crystal	symmetry	case	theory	result
half-Heusler ZrCoAs	-	-	r²SCAN	incompressibility 165 GPa
NaSmS2	P4/mmm	-1.6% biaxial strain in the (001) plane	PBE	calculated electronic band gap 0.00 eV